DFT-PBE gives a B19 WIr(001) slab (Pmma) (14.6 Å thick layer) a WF of 5.1 eV.

PET-MAD-S 1.6 (machine-learned potential) predicts that Si substituting for Al in Ga3AlO6 (R3) (1 in 4) has an energy of substitution of 1.6 eV.

PBEsol+D3 predicts that a CuPt-ordered InGaAs$_{2}$(11$\bar{2}$0) slab (R3m) (4.2 Å thick layer) has an IP of 5.3 eV.

DFT (LDA) predicts that a 2D form of rhombohedral BiSbSe$_{3}$ (R3m) (layer count 3) has a theoretical VBM–CBM gap of 0.2 eV.

DFT-PBEsol predicts that v$_\text{Nb}$ (q = 0) in hexagonal NbMoN$_{2}$ (P$\bar{6}$m2) (calculated in a cell of 48 atoms) has an electronic density of states near the Fermi level (within about 0.4 eV) of 0.463 states/eV per atom.

PET-OMat-S (machine-learned potential) gives Hg$_\text{Ga}$ in orthorhombic GaAl$_{2}$N$_{3}$ (Cmc2$_{1}$) (site fraction 1/4) an energy of substitution of 5.0 eV.

AM05 predicts that v$_\text{Sc}$ (q = 0) in rock-salt ScN (Fm$\bar{3}$m) (calculated in a cell of 32 atoms) has an electronic density of states near the Fermi level (within about 0.4 eV) of 0.257 states/eV per atom.

DFT-PBE predicts that a monoclinic Mn$_{2}$SiGe(100) slab (P2$_{1}$) (9.2 Å thick layer) has an avg. NN distance r$_{NN}$ of 2.372 Å, an extent of the slab's atomic coordinates along the surface normal of 8.028 Å and a shortest interatomic distance d$_{min}$ of 2.322 Å.

DFT-PBEsol predicts that a monoclinic PtNi$_{6}$(100) slab (C2/m) (15.0 Å thick layer) has a γ$_{surf}$ of 2.7 J/m2.

PBE+D3(BJ) predicts that trigonal In$_{3}$Ga$_{9}$Te$_{2}$SeS$_{9}$ (P31m) has an a of 6.509 Å and a unit-cell edge length c of 16.01 Å.

HSEsol gives tetragonal AlInN$_{2}$ (P$\bar{4}$m2) (remark: doubtful: it includes the strain energy of another functional's geometry) an energy of mixing ΔE$_{mix}$ (reference states: AlN and InN, both in space group F$\bar{4}$3m) of 57.08 meV/atom.

DFT (LDA) predicts that a 2D form of monoclinic Sn$_{2}$SeTe (C2/m) (layer count 1) has an IP of 4.4 eV.

PBE+rVV10L gives a 2D form of 2H-WTe$_{2}$ (layer count 4) an E$_{vac}$ − E$_{CBM}$ of 3.8 eV.

r²SCAN+D3(BJ) predicts that an orthorhombic Li$_{2}$Mg(100) slab (Cmcm) (7.3 Å thick layer) has a WF of 3.3 eV.

DFT-PBEsol gives SbFeSe3 (R3) a maximum local spin moment of 2.680 μ_B.

PBE+D3(BJ) gives a 2D form of monoclinic SnMoSSe$_{3}$ (Cm) (layer count 1) an energy of cleavage of 0.5 J/m2.

PET-OMat-S (machine-learned potential) predicts that the (110) surface of Ti4CN3 (P4/mmm) (6.3 Å film) has a γ$_{surf}$ of 1.2 J/m2.

DFT-PBE gives v$_\text{Hf}$ (q = 0) in AlB2-type HfB$_{2}$ (B-rich environment, 24 atoms per supercell) a defect formation energy of 2.3 eV.

DFT-PBE gives orthorhombic InAlAsSb (Pmm2) an a of 4.349 Å, a b-axis lattice constant of 4.396 Å, a unit-cell edge length c of 6.203 Å, a calculated density of 4.739 g/cm3, an avg. NN distance r$_{NN}$ of 2.617 Å and an average bond length from In to its 4 closest atoms of 2.754 Å.

HSE06@PBE predicts that the (010) surface of LiCa4GaAs4 (Cm) (4.2 Å film) has an IP of 4.9 eV.

DFT-PBE predicts that a tetragonal ScAlN$_{2}$(001) slab (I4$_{1}$/amd) (4.2 Å thick layer) has an IP of 3.5 eV.

optB88-vdW gives v$_\text{Ba}$ (q = 0) in cubic BaTiO$_{3}$ (Pm$\bar{3}$m) (calculated in a cell of 40 atoms) a total spin moment m$_{s}$ of the cell of 0.009 μ_B and a maximum local spin moment of 0.000 μ_B.

DFT-PBE gives the (100) surface of TaW (Cmmm) (4.9 Å film) a WF of 3.7 eV.

As measured, MoO3 (orthorhombic MoO3 type, Pnma) has a formation enthalpy of -180.3 kcal/mol, or -1.955 eV/atom (298 K). DFT-PBEsol predicts that tetragonal MoO$_{3}$ (P4/nmm) has a ΔH$_{f}$ of -2.0 eV per atom.